Computed values

According to r2SCAN+rVV10//rev-vdW-DF2, the reaction CH3C(CH2)CH2* → CH2CCH2* + CH3* on Al/Cu-terminated η2-CuAl(001) (axes b < c < a) (remark: the same calculation in rev-vdW-DF2 missed its lab check) has an activation barrier from the adsorbed reactant of 2.01 eV. According to harmonic transition-state theory on RPBE//rev-vdW-DF2, the reaction RhO(EtCp)* → Rh(EtCp)* + O* on Rh(100) has a log10 of the backward rate constant in s⁻¹ (300 °C, per site at unit coverages) of 2.3. At the rev-vdW-DF2 level, Zn3 cluster adsorbed on clean GaAs(110) (lowest form found, unreacted with the surface) (remark: the same calculation in r2SCAN+rVV10 missed its lab check; may include a change of the surface itself) shows a binding energy per atom against isolated adatoms (positive if bound) of 0.01 eV, an energy to detach one atom as an isolated adatom of 0.13 eV, an energy per atom relative to the bulk metal of 0.42 eV and a binding energy per atom against free atoms (positive if bound) of 0.69 eV. According to rev-vdW-DF2, F out-diffusion at the Si-terminated C49-TiSi₂(021) surface (axes a < c < b, 1.2 F atoms/nm², from its most stable site up to 2.37 Å deep to that on the surface) (remark: not checked against measurements; the real surface would probably be partly covered by its own adatoms; a host atom moved far off its site; metastable, as a structure with a displaced host atom lies lower) has an overall barrier (without zero-point energy) of 0.31 eV, a zero-point correction to the barrier of -0.01 eV and a rate prefactor (300 °C) of 4.9e+12 s⁻¹. According to PBEsol on HSE06 geometries, Ag at the Zn position next to Sn at the Zn position (AgZn–SnZn) in wurtzite ZnO (P6₃mc) (charge +2, spin 1/2, about C1 symmetry, nucleus: O with 3 Zn at 1.95 to 2.00 Å and 1 Ag at 2.03 Å, 2.03 Å from the atom with the most spin) has an isotropic ¹⁷O hyperfine coupling a of -11.2 MHz, an axial ¹⁷O hyperfine coupling b (A∥ = a + 2b) of -23.8 MHz, a quadrupole coupling eQVzz/h of ¹⁷O of -2.34 MHz and a net spin on the atom (in its Voronoi cell) of 0.149 electrons. At the r²SCAN level, the Cl_O substitution in the TiN(001)/amorphous ZrO₂/TiN(001) sandwich containing 5.2 extra O per nm² (2.1 Å from the electrode's outer plane at interface 1, at a site bonded to 1 Ti + 2 Zr, 8.6×10¹³ per cm²) (remark: one site in one model; includes a wider rearrangement of the stack; another form of the defect shifts it differently; only its sign was checked against measurements) shows a shift of the electron barrier (positive if the effective work function rises) of -0.34 eV. According to r²SCAN, C trapped at a vacancy of N in Ta₄N₃ (I4/mmm) (the lowest of the inequivalent N sites, C next to 6 Ta) has a shortest C-Ta distance of 2.15 Å and a distance of C from the nearest ideal N site (a vacated one) of 0.00 Å. At the r²SCAN level, Ti diffusion along the coincidence interface of Mo(001) with TiN(001) (matched at 8:9 surface cells, rotated by 45°, TiN strained by -0.7% and -0.7%) (remark: this method missed its lab check; an idealized interface) shows a segregation energy from its most stable site in bulk Mo (negative if bound) of -0.25 eV. According to PBEsol, 1L-In₂S₃ (α-In₂Se₃ type) (in a form with sixfold metals and the middle anion off-centre, on its own relaxed lattice) (remark: not checked against measurements) has an energy relative to the polar form of -54.98 meV per 5-atom cell. According to r2SCAN molecular dynamics, one impact of a neutral 5 eV H atom on monolayer of WSe2 (incident along the normal, aimed at a point 0.1 Å from the highest W atom, on a line that passes 1.84 Å from Se at the top and 1.87 Å from Se at the top, slab at 0 K, depths below the host's highest atom, negative above it) (remark: one trajectory, not a mean) has a kinetic energy of the slab (at 12.1 fs) of 0.08 eV, a kinetic energy of the slab (at 14.5 fs) of 0.13 eV, a kinetic energy of the slab (at 16.7 fs) of 0.14 eV, a kinetic energy of the slab (at 18.8 fs) of 0.14 eV, a kinetic energy of the slab (at 20.9 fs) of 0.13 eV and a kinetic energy of the slab (at 23 fs) of 0.12 eV. According to rev-vdW-DF2, the reaction RuO(cymene)* → RuO* + cymene* on Ru(10-15) (cymene: p-cymene) (remark: this method missed its lab check; a bond is so stretched that an adsorbate may be little more than its pieces) has an activation barrier from the adsorbed reactant of 0.15 eV. At the PBEsol level, Zr at the Σ13 (510)[001] symmetric tilt grain boundary in fcc Cu (one solute atom per 0.98 nm²) (remark: only its sign in r2SCAN was checked against measurements) shows a Rice-Wang change in the work of separation per solute atom (negative if embrittling) (solute left where the cleavage finds it) of 1.41 eV. At the RPBE on r2SCAN geometries level, Si-for-Ni substitution in amorphous Ni₅₀Ta₅₀ (mean over sites) (remark: the same calculation in r2SCAN missed its lab check; a learned potential made the glass; only 2 sites gave a value; sites were chosen for an easy hop of the host's atom) shows an activation energy of the vacancy hop relative to Ni's own (barrier difference less binding) of -0.03 eV. At the r2SCAN+rVV10 level, an O dangling bond (back-bonded to two Al atoms) with added H near the amorphous Al₂O₃/monolayer WSe₂ interface (1.3 Å into the amorphous Al2O3 from interface 1) (remark: one site in one model; a lower structure may be missing; not checked against measurements) shows a binding energy (positive if bound) relative to interstitial H 4.8 Å into the amorphous Al2O3 (Fermi level at the VBM of monolayer WSe2) of 1.06 eV, a binding energy (positive if bound) relative to interstitial H 4.8 Å into the amorphous Al2O3 (Fermi level at mid-gap of monolayer WSe2) of 1.06 eV and a binding energy (positive if bound) relative to interstitial H 4.8 Å into the amorphous Al2O3 (Fermi level at the CBM of monolayer WSe2) of 0.82 eV. According to HISS, a Si vacancy with added 2 H near the interface of nitrided SiO2 on 4H-SiC(11-20) (2.2 Å into the 4H-SiC from interface 1) (remark: one site in one model; a metastable level in HSE06; the passivant doesn't stay bonded at the defect; the defect moves or rebonds away from this site; includes a wider rearrangement of the stack; its rebonding leaves an atom further out short of a bond; its depth differs with its charge; the same calculation in HSE06 missed its lab check) has a transition level above valence band of 4H-SiC (+4/+3) of 0.76 eV. According to HSE06, Ba at the Al position (BaAl) in B3 AlSb (remark: not checked against measurements) has a highest stable charge of 1 e and a lowest stable charge of -1 e. At the r²SCAN level, cleavage on the (10-11) plane of Y (P63/mmc) (cut between atomic planes 2.32 Å apart) (remark: not checked against measurements; a lower, probably false magnetic state was set aside) shows a relaxed work of separation (both faces together, in the 1×1 cell) of 2.11 J/m², a rigid work of separation (both faces together, unrelaxed) of 2.18 J/m², a peak traction (in rigid separation) of 8.80 GPa, an opening at the peak traction of 0.96 Å and a rigid work of separation per broken bond of 0.47 eV. At the r²SCAN level, Ni_i in amorphous Al₃O₃N (charge -1, Fermi level at mid-gap, mean over cells' lowest sites) (remark: not checked against measurements; a learned potential made the glass) shows a solution energy (against bulk Ni) of 3.81 eV and a solution energy (against a free Ni atom) of -0.79 eV. According to LC-ωPBE-D3(BJ)/SMD//B3LYP-D4, the aqueous cleavage of the Si-N bond of Si(OH)F2-NHSiH3 (a cluster model of silicon nitride) by H2F3⁻ (3 further explicit waters, etchant at 1 mol/L, associative path) (remark: this method missed its lab check; ωB97M-V's Si-N barriers are far below those from measured etch rates) has a Gibbs energy barrier at 25 °C (largest rise from the reactants or any minimum reached first) of 34.6 kJ/mol and a log10 of the Eyring rate per bond in s⁻¹ (25 °C, 1 mol/L of etchant) of 6.7. According to r2SCAN-D4//ωB97X-D3(BJ), the product complex (PC) for the abstraction WCl₅(g) + GeH₃(g) → WCl₄(g) + GeH₃Cl(g) (triplet) (remark: not checked against measurements; strong spin-orbit coupling is left out) has an enthalpy at 298 K relative to the separated reactants of -159.4 kJ/mol. According to r2SCAN+rVV10, MoCl₅ adsorption on clean Ia-3 In₂O₃(111) (coverage 0.56 per nm², intact) (remark: not checked against measurements; partly dissociated, with a bond stretched by over 18%; at best metastable, as a reacted form is lower in r2SCAN+rVV10; a bond of the surface opens) has an adsorption energy (negative if bound) of -3.13 eV. At the binary-encounter-Bethe (BEB) theory on Hartree-Fock orbitals with an ωB97M-V threshold level, gaseous C2H3 (name: vinyl radical) (remark: not checked against measurements) shows a total electron-impact ionization cross section at 10 eV of 0.0420 Å², a total electron-impact ionization cross section at 12 eV of 0.311 Å², a total electron-impact ionization cross section at 15 eV of 0.856 Å² and a total electron-impact ionization cross section at 20 eV of 1.83 Å². According to ωB97M-V/SMD//B3LYP-D4 with no outer waters, aqueous [Sr(HSO4)(H2O)7]⁺ (square antiprismatic, singlet, ligand bound by 1 sulfuryl O, protonated at sulfuryl O; ligand, in any protonation state: sulfate) has an intrinsic atomic orbital charge on Sr of 1.78 e, an intrinsic atomic orbital charge on the hydrogen sulfate ligand of -0.99 e, a mean intrinsic atomic orbital charge per water ligand of 0.03 e and an intrinsic atomic orbital charge on the most positive H of 0.432 e. At the r2SCAN on HSE06 geometries level, interstitial N next to interstitial N (Nᵢ–Nᵢ) in wurtzite AlN (charge +1, spin 1/2, about C1 symmetry, nucleus: Al with 4 N at 1.87 to 1.88 Å, 2.76 Å from the atom with the most spin) (remark: the isotropic part lacks core polarization) shows an isotropic ²⁷Al hyperfine coupling a of 31.8 MHz and an axial ²⁷Al hyperfine coupling b (A∥ = a + 2b) of 2.84 MHz. According to r2SCAN ΔSCF on r2SCAN+rVV10 geometries, a Hf atom (bonded to 4 N, and to O of the surface) of intact adsorbed Hf(NEt2)4 on F/a-SiO₂ at 4.1 F atoms nm⁻² (coverage 0.69 per nm²) (remark: not checked against measurements; one small patch, and a learned potential made the glass; the surface is metastable, as it has a lower form; less sure for a transition metal in a compound) has a core-level Hf 4f7/2 binding-energy shift (relative to Hf bonded to 4 N in gaseous Hf(NEt2)4) of 1.12 eV, an initial-state part of the Hf 4f7/2 shift (relative to Hf bonded to 4 N in gaseous Hf(NEt2)4) of 1.67 eV and a final-state (screening) part of the Hf 4f7/2 shift (relative to Hf bonded to 4 N in gaseous Hf(NEt2)4) of -0.55 eV. At the r²SCAN level, F on N's site next to S on N's site in wurtzite GaN (P63mc) (net spin 0 μB at charge +3 and 1 μB at charge +2, in a metastable form at charge +3) (remark: one charge is never the lowest (negative U); the pair isn't bound at some charges; such energies were too low in their lab check) shows a vertical photoionization energy (electron release from charge +2) of 2.27 eV and a vertical emission energy if radiative (hole capture at charge +2) of 0.10 eV. At the r²SCAN level, an oxygen divacancy (VO–VO) in α-quartz GeO₂ (charge 0) (remark: such values missed their lab check) shows an initial-state O 1s binding-energy shift from the perfect crystal (one atom 1.8 Å from the defect's centre) of -0.08 eV, an initial-state Ge 2p binding-energy shift from the perfect crystal (one atom 1.9 Å from the defect's centre) of 0.17 eV, an initial-state Ge 2p binding-energy shift from the perfect crystal (one atom 2.1 Å from the defect's centre) of 0.19 eV, an initial-state Ge 2p binding-energy shift from the perfect crystal (one atom 2.2 Å from the defect's centre) of 0.14 eV, an initial-state O 1s binding-energy shift from the perfect crystal (one atom 2.5 Å from the defect's centre, the lower in value of 2 sorts there) of -0.09 eV and an initial-state O 1s binding-energy shift from the perfect crystal (one atom 2.5 Å from the defect's centre, the higher in value of 2 sorts there) of 0.03 eV. According to r2SCAN+rVV10, the band of the rock of CH3 bonded to Si (mixed with the antisymmetric Si-C stretch of CH3 bonded to Si; the 3rd highest in wavenumber of 4 such; 2 modes per cell) at the reacting site after the step SiMe3(NMe2) → SiMe3* + NMe2* on clean InP(110) slab (1.5 nm² cell) (remark: the product may have lower forms) has a harmonic wavenumber of the band's lowest mode of 753 cm-1 and a harmonic wavenumber of the band's highest mode of 758 cm-1. At the PBEsol on r2SCAN geometries level, the recoil ejection of HfCl from the surface of reconstruction of clean monoclinic HfO₂(001) in which 2 Cl were then put in place of O at 5.7 per nm² (kick along the outward normal to the group HfCl as a whole, which has 2 Hf-O and 3 Hf-Cl bonds to the surface and whose Hf lies 2.26 Å below the highest atom, 1.06 nm² cell at 0 K) (remark: not checked against measurements) shows a frozen-atom removal energy (to take neutral HfCl far away with every atom frozen) of 17.39 eV. At the LDA level, calcium and zirconium co-doped AlN, hexagonal BN-like polymorph with planarity enforced, 8.33% and 8.33% of cation sites respectively (clamped to the wurtzite phase's (0001) plane at +1% biaxial strain, one quasi-random Al40Ca4Zr4N48 cell) (remark: not checked against measurements) shows an energy relative to the wurtzite film of 256.6 meV per formula unit. At the PBE0-D3(BJ) on r2SCAN+rVV10 geometries level, one Ar atom in amorphous LaAlO3 (at one cell's lowest site, centred 2.12 Å from the nearest atom of the undisturbed glass, closest contact Ar to O 2.85 Å) (remark: not checked against measurements; a learned potential made the glass; bonds of the glass change; counted from a lower form of the glass; a structure isn't fully relaxed) shows a solution energy (from the free gas, negative if bound) of 0.56 eV. According to RPBE on r2SCAN geometries, a recoiling N atom in Si₂N₂O (sinoite structure, axes c < b < a, bonded to 3 Si, 200-atom cell at 0 K, kicked about 3° off [010], 26° from pointing at a bonded neighbour, on a line that passes 0.6 Å from the N atom 2.8 Å ahead, one trajectory after a recoil of 27.1 eV) (remark: not checked against measurements) has an energy stored in the relaxed damage of 6.65 eV.